formula, system, theory, result
antipolar Pbca phase of Hf0.5Zr0.5O2 with Zn substituted on 3.12% of the cation sites and 1.56% of the O sites vacant for charge compensation, "epitaxial constraint: polar phase (111), biaxial strain +2%, orientation of lowest energy for this phase, 1 SQS, Zr16Hf15ZnO63", r²SCAN+rVV10, average QTAIM atomic charge of Zn 1.38 e; average QTAIM atomic charge of Hf 2.73 e; average QTAIM atomic charge of Zr 2.69 e; average QTAIM atomic charge of O -1.35 e
rock salt Zn0.67Mg0.33O with Hf on 4.17% of the cation sites and compensating vacancies on 4.17% of the cation sites, "stress-free, one quasi-random Zn28Mg16Hf2O48 cell", r²SCAN+rVV10, average QTAIM atomic charge of Zn 1.32 e; average QTAIM atomic charge of Mg 1.75 e; average QTAIM atomic charge of Hf 2.65 e; average QTAIM atomic charge of O -1.46 e
rock salt Zn0.67Mg0.33O with In on 4.17% of the cation sites and compensating vacancies on 2.08% of the cation sites, "stress-free, one quasi-random Zn29Mg16In2O48 cell", r²SCAN+rVV10, average QTAIM atomic charge of Zn 1.32 e; average QTAIM atomic charge of Mg 1.75 e; average QTAIM atomic charge of In 1.92 e; average QTAIM atomic charge of O -1.46 e